| Formula | Space group | Theory | Theoretical energy gap [eV] |
|---|---|---|---|
| Ca4Fe9O17 | C2 | HSE06 | 0.44 |